Simulation summary

| formula | symmetry | functional | result |
|---|---|---|---|
| Sn5La2Ca | Cmcm, No. 63 | DFT (r2SCAN) | Ca 3d projected DOS at the Fermi level (states/eV per Ca atom) 0.24; La 5d projected DOS at the Fermi level (states/eV per La atom) 0.56; La 4f projected DOS at the Fermi level (states/eV per La atom) 0.14; Sn 5s projected DOS at the Fermi level (states/eV per Sn atom) 0.051; Sn 5p projected DOS at the Fermi level (states/eV per Sn atom) 0.32 |
| NaBa2AgH6 | Fm-3m | DFT (r2SCAN) | convex hull distance ΔE_hull 48 meV/atom; cohesive energy 2.60 eV atom⁻¹; theoretical density 4.66 g/cm³ |